Simulation summary

| Crystal | Symmetry | Case | Theory | Remark | Result |
|---|---|---|---|---|---|
| bixbyite diindium trioxide | - | Ag-for-In substitution (Ag_In), charge -1, spin 1/2, on the In site with 6 O at a mean 2.19 Å, about C2 symmetry, nucleus: In with 6 O at 2.09 to 2.22 Å, 3.43 Å from the atom with the most spin, mean of 2 alike | PBEsol on HSE06 geometries | the isotropic part lacks core polarization | isotropic ¹¹⁵In hyperfine coupling a -18.6 MHz; axial ¹¹⁵In hyperfine coupling b (A∥ = a + 2b) 0.38 MHz |
| amorphous Ga-Zn oxide (Ga:Zn = 1:5) | - | O atom (of a hydroxyl; neighbours Zn at 1.92 Å (which has 4 O), Zn at 2.07 Å (4 O), Zn at 2.09 Å (4 O); H at 0.997 Å; 1.0 Å from the defect) at interstitial H (charge +1; as a hydroxyl; nearest metals Zn at 2.3 Å, Zn at 2.4 Å, Zn at 2.5 Å, Zn at 2.7 Å and Zn at 3.0 Å) | r2SCAN with a full core hole | such values missed their lab check; a learned potential made the glass | shift of the onset of the O K-edge absorption (relative to the same atom without the defect) 1.93 eV; shift of the centroid of the O K-edge absorption (relative to the same atom without the defect) 1.22 eV |
| polar orthorhombic HfO2 (space group 29) with cation-site La at 6.25% and compensating O vacancies on 1.56% of the O sublattice | - | (001) thin film under 0% epitaxial strain, equal biaxial, one Hf30La2O63 SQS supercell, single-domain, Cartesian 1 along the longest lattice vector of the polar cell, 3 along +P with fluorite as the zero of polarization | DFT (LDA) | not checked against measurements | piezoelectric constant d33,f of a clamped film (along its normal) -4.15 pm/V |
| H3PO4-induced splitting of SiF3-OSi(OH)3 (SiO2 model cluster) at its Si–O bond under aqueous conditions | - | +1 explicit H2O, [etchant] = 1 M, associative route | r2SCAN-D4/SMD//B3LYP-D4 | this method missed its lab check | Gibbs energy barrier at 25 °C (largest rise from the reactants or any minimum reached first) 43.5 kJ/mol; log10 of the Eyring rate per bond in s⁻¹ (25 °C, 1 mol/L of etchant) 5.2 |
| splitting of the Ge-Ge bond by HF under aqueous conditions in the GeH2(GeH3)-GeH3 cluster representing germanium | - | adduct-free direct pathway, 1 M etchant, 2 added explicit waters | LC-ωPBE-D3(BJ)/SMD//B3LYP-D4 | this method missed its lab check; ωB97M-V's barriers for Ge and SiGe are far above those from measured etch rates | Gibbs energy barrier at 25 °C (largest rise from the reactants or any minimum reached first) 184.3 kJ/mol; log10 of the Eyring rate per bond in s⁻¹ (25 °C, 1 mol/L of etchant) -19.5 |
| gas-phase proton-transfer reaction AlH(CH3)I + HI → AlHI2 + CH4 | - | - | ωB97M-V//ωB97X-D3(BJ) | - | reaction enthalpy at 298 K -137.5 kJ/mol; Gibbs energy of reaction at 100 °C and 1 bar -128.7 kJ/mol; Gibbs energy of reaction at 200 °C and 1 bar -126.2 kJ/mol; Gibbs energy of reaction at 300 °C and 1 bar -123.6 kJ/mol; Gibbs energy of reaction at 400 °C and 1 bar -120.8 kJ/mol |
| gas-phase adduct of Sn(OH)Cl3 with H2O preceding protonolysis to Sn(OH)2Cl2 and HCl | - | calculated as a singlet | ωB97X-D3(BJ) | - | Sn-Cl distance (bond that the reaction breaks) 2.31 Å; Sn-Cl Mayer bond order (bond that the reaction breaks) 0.97; H-O distance (bond that the reaction breaks) 0.97 Å; H-O Mayer bond order (bond that the reaction breaks) 0.96; Sn-O distance (bond that the reaction forms) 2.38 Å; Sn-O Mayer bond order (bond that the reaction forms) 0.36 |
| low-cristobalite SiO2(101) surface with 4.9 Cl per 100 Å² | - | etch step (*O)2SiCl2 + Cl2(g) → (*O)SiCl3 + *OCl (Cl2 breaking the Si-O back bond; once the site has reacted with 1 HCl), A_cell = 1.63 nm² | RPBE//r2SCAN+rVV10 | r2SCAN+rVV10 missed its lab check on barriers; a lower path may exist | activation barrier (from the adsorbed state) 2.66 eV; transition-state energy (relative to the separated reactants) 2.88 eV; reverse barrier 0.88 eV; overall barrier (largest rise from any state to a later one) 2.88 eV |
| pyridine adsorbed on graphite(0001) | - | molecular adsorption, coverage 0.77 nm⁻² | rev-vdW-DF2//r2SCAN+rVV10 | - | adsorption energy (negative if bound) -0.46 eV |
| nitrogen vacancy with an added sulfur atom near the interface of Si3N4 deposited on the polar faces of GaN | - | 1.4 Å deep in GaN, interface 1, Ga-face (0001) GaN/Si3N4 | TASK | one site in one model; shallow levels aren't counted | stable charge across the gap of GaN 1 e |
| a-InGaZnO (In:Ga:Zn = 5:1:6) | - | O atom (bonded to 3 In; 2.85 Å from the defect) at an O vacancy holding one H (charge +1; as H on metal; the missing O was bonded to 3 In and 1 Ga; nearest metals Ga at 1.7 Å, In at 2.4 Å, In at 2.4 Å, In at 2.8 Å and Zn at 3.5 Å) | HSE06 on r2SCAN geometries | such values missed their lab check; a learned potential made the glass | quadrupole coupling C_Q of ¹⁷O 5.55 MHz |
| attack of aqueous OH⁻ on the SiGe cluster model Si(OH)3-Si(SiH3)2GeH3 with cleavage of the Si–Si bond | - | extra explicit waters: 3, etchant: 1 M, mechanism: associative | ωB97M-V/C-PCM//B3LYP-D4 | this method missed its lab check | Gibbs energy of the reactant complex relative to the separated reactants (25 °C) -21.0 kJ/mol; Gibbs energy of the first transition state relative to the separated reactants (Si-O forms and H transfer, 25 °C) 30.2 kJ/mol; Gibbs energy of the first intermediate relative to the separated reactants (adduct, 25 °C) 7.8 kJ/mol; Gibbs energy of the second intermediate relative to the separated reactants (with the bond broken and a new group on the center, 25 °C) -69.2 kJ/mol; Gibbs energy of the third transition state relative to the separated reactants (H transfer, 25 °C) -38.4 kJ/mol; Gibbs energy of the product complex relative to the separated reactants (25 °C) -101.0 kJ/mol |
| H3O⁺-mediated Si–Ge bond hydrolysis in SiH3–GeH3 (SiGe cluster model) in aqueous solution | - | adduct-free direct pathway, 1 M etchant, 3 added explicit waters | PBE0-D3(BJ)/SMD//B3LYP-D4 | this method missed its lab check; probably too high, as the hydronium must stay beside the bond | Gibbs energy of the reactant complex relative to the separated reactants (25 °C) 30.9 kJ/mol; Gibbs energy of the transition state relative to the separated reactants (Si-O forms, Si-Ge breaks and 2 H transfers, 25 °C) 155.6 kJ/mol; Gibbs energy of the product complex relative to the separated reactants (25 °C) -2.4 kJ/mol |
| gas-phase silylation Cu(iPr-amd) + SiH2Cl2 → Cu(SiHCl2) + HiPr-amd | - | HiPr-amd: N,N'-diisopropylacetamidine, iPr-amd: N,N'-diisopropylacetamidinate | PBE0-D3(BJ)//ωB97X-D3(BJ) | not checked against measurements | reaction enthalpy at 298 K -22.0 kJ/mol |
| rearranged form of fluorinated wurtzite ZnO(10-10), with F | - | recoil ejection of O from the surface, O bonded to 3 Zn atoms of the slab and 1.73 Å lower than the highest atom, initial velocity along the outward normal, 1.34 nm² supercell, T = 0 K | r2SCAN molecular dynamics | not checked against measurements | threshold recoil energy 7.09 eV; ratio of the threshold recoil energy to the frozen-atom removal energy 1.06 |
| amorphous ternary oxide containing indium and zinc in a mole ratio of 1 to 5 | - | Zn atom (neighbours O at 1.90, 1.99, 2.03 and 2.06 Å; nearest metal Zn at 2.68 Å; 2.35 Å from the defect) at interstitial H (charge +1; as a hydroxyl; nearest metals Zn at 2.3 Å, Zn at 2.4 Å, In at 2.5 Å, In at 2.7 Å and Zn at 2.9 Å) | r2SCAN ΔSCF | not checked against measurements; a learned potential made the glass; without the cell's charged background, about 0.2 eV higher per unit of positive charge | core-level Zn 2p binding-energy shift (relative to its element's mean in the defect-free film) 0.29 eV |
| hexagonal Al3Y | P63/mmc, #194 | Y lattice sites left vacant at random, defect-to-lattice-site ratio 6.2:100, corresponding to 25% of the yttrium positions | LDA on PBEsol geometries | a cell changed shape, which a film might not allow | density of states at the Fermi level 0.36 states/(eV atom) |
| monoclinic hafnium(IV) oxide | - | Al–In defect pair (Al_Hf–In_Hf), charge -1, spin 1/2, about C1 symmetry, nucleus: In with 6 O at 2.09 to 2.37 Å, part of the defect, 2.66 Å from the atom with the most spin | DFT-HSE06 | this charge is never the stable one; the isotropic part lacks core polarization | isotropic ¹¹⁵In hyperfine coupling a -49.3 MHz; axial ¹¹⁵In hyperfine coupling b (A∥ = a + 2b) 3.58 MHz |
| unpassivated Cu(100) surface | - | reaction Ti(NMe2)4 → Ti(NMe2)3* + NMe2* (dissociative adsorption), in-plane supercell area 1.01 nm² | r2SCAN+rVV10 | crowded by its periodic images | zero-point correction to the activation barrier (from the adsorbed state) -0.03 eV; zero-point correction to the transition-state energy (relative to the separated reactants) -0.03 eV |
| cubic ordered In0.25Al0.75P | P-43m, #215 | Sb-for-P substitution (Sb_P), ordered phase of the alloy | DD-RSH-CAM | - | distance from the Sb atom to its nearest neighbour, Al (charge +1) 2.62 Å; displacement of the Sb atom from the lattice site (charge +1) 0.09 Å |
| Ru(0001), with a quarter layer of O in hcp hollows (2×2) | - | O atom (bonded to C and Si) of intact adsorbed (3-aminopropyl)triethoxysilane, coverage 0.57 per nm² | r2SCAN ΔSCF on r2SCAN+rVV10 geometries | not checked against measurements; the hole is probably overscreened in this small cell | core-level O 1s binding-energy shift (relative to O bonded to C and Si in gaseous APTES, after adding the adsorbate-free surface's work function) 0.65 eV; final-state (screening) part of the O 1s shift (relative to O bonded to C and Si in gaseous APTES, after adding the adsorbate-free surface's work function) -1.32 eV |
| Co | Fm-3m | in shear on (111) along [11-2], other stresses relaxed | RPBE | the same calculation in PBEsol missed its lab check; in PBEsol an instability sets in before the peak | ideal shear strength (first peak of the true stress) 4.03 GPa |
| β-phase Si3N4 (0001) surface with areal densities of 6.0 NH2/nm² and 6.0 NH/nm² | - | band of the Si-N stretch of NH2 bonded to Si (2 modes per cell) at the reacting site before the step N-H* + SiH3(NiPr2) → N-SiH3* + HNiPr2, 1.5 nm² per periodic cell | rev-vdW-DF2 | such values missed their lab check in r2SCAN+rVV10 | harmonic wavenumber (intensity-weighted mean) 811 cm-1 |
| rearranged m-ZrO2(001) slab with HCl adsorbed on the bare surface at an areal density of 8.4 nm⁻² | - | 1.07 nm² slab cell | r2SCAN+rVV10 | a rebuilt layer, which a real surface needn't reach | mean Bader charge before the modification (lifted surface Zr bonded to 4 Cl of the added atoms) 2.61 e; mean Bader charge after the modification (lifted surface Zr bonded to 4 Cl of the added atoms) 2.51 e; mean length of the intact back bonds to O before the modification (lifted surface Zr bonded to 4 Cl of the added atoms) 1.976 Å; mean length of the intact back bonds to O after the modification (lifted surface Zr bonded to 4 Cl of the added atoms) 2.175 Å |
| 4H-carborundum | - | N–S defect pair (N_C–S_C), 4H polytype, charge 0, spin 1/2, on the hexagonal site of C and the quasi-cubic site of C, about Cs symmetry, nucleus: S with 4 Si at 2.15 to 2.46 Å, part of the defect, 2.33 Å from the atom with the most spin | r2SCAN on HSE06 geometries | probably depends on the cell's size | quadrupole coupling eQVzz/h of ³³S 7.40 MHz; net spin on the atom (in its Voronoi cell) 0.020 electrons |
| zinc-blende gallium monoarsenide | - | Mg–H defect pair (Mg_Ga–H_i), total magnetic moment 1 μB for q = -1 and 0 μB for q = -2, metastable configuration at q = -1 | DFT-HSE06 | one charge is never the lowest (negative U); the pair isn't bound at some charges; depends on the cell's size | transition level above valence band (-1/-2) 0.31 eV; transition level below conduction band (-1/-2) 1.04 eV |
| antimony substituting for Si at the coincidence-matched interface of Si-terminated CoSi2(111) and bcc Ta(110) | - | 1 solute per 1.22 nm², 5:8 surface unit cell match, twist angle 24.7°, Ta strain 0.5% and -1.5% | RPBE | the same calculation in r2SCAN missed its lab check; an idealized interface, with no sites tried inside the Ta; the conductor would break within itself first | Rice-Wang change in the work of separation per solute atom (negative if embrittling) (solute on the Ta fracture surface) -2.24 eV |
| H3PO4-induced splitting of WO2(OH)-OWO2OH (WO3 model cluster) at its W–O bond under aqueous conditions | - | no further explicit waters, etchant at 1 mol/L, an alternative to the lowest path found, a path on which the metal first binds the new group | ωB97M-V/C-PCM//B3LYP-D4 | this method missed its lab check; the metal has fewer neighbors than in many solids, so may react far more easily than its film; the metal may hold too few waters; ωB97M-V's barriers on metals are below measured ones; forms with a further bridge, which can be much lower, were left out | Gibbs energy barrier at 25 °C (largest rise from the reactants or any minimum reached first) 63.0 kJ/mol |
| the reaction Rh(MeCp)(chd)* → Rh(cyclo[C(CH2)CHCHCHCH])(chd)* + H* on Rh(211) precovered with 7.3 CO per nm² | - | 1.78 nm² cell, chd: 1,3-cyclohexadiene | harmonic transition-state theory on optB88-vdW//rev-vdW-DF2 | the same calculation in rev-vdW-DF2 missed its lab check on clean surfaces' barriers; the barrier may be too high, as the path starts above the reactants' lowest state; may be too fast, as any rise to the separated fragments isn't counted | log10 of the forward rate constant in s⁻¹ (200 °C) 8.0; log10 of the forward rate constant in s⁻¹ (300 °C) 8.7; log10 of the forward rate constant in s⁻¹ (400 °C) 9.2; log10 of the reaction probability per collision from the gas (300 °C, if the layer doesn't block it) 0.0 |
| Pt at the Σ11 (113)[1-10] symmetric tilt grain boundary of fcc Ir | - | 1 solute atom per 0.86 nm² | DFT-r2SCAN | not checked against measurements | free-surface segregation energy from a substitutional site in bulk Ir (negative if bound) (solute at its most stable site on either fracture surface) -0.77 eV |
| ZrC | Fm-3m | Si on Zr's site | RPBE on r2SCAN geometries | not checked against measurements | solution energy (against bulk Si and bulk Zr) 5.40 eV |
| a free-standing (100) film of 8 cation layers cut from rock salt (Fm-3m) GaN | - | 2×2 cell, with 2 HF taken up on each face per 36 Å² cell | r2SCAN+rVV10 | not checked against measurements; the film left that phase as it relaxed, and what it became depends on the search; sensitive to the arrangement of H | magnitude of the difference between its faces' vacuum levels 0.01 eV |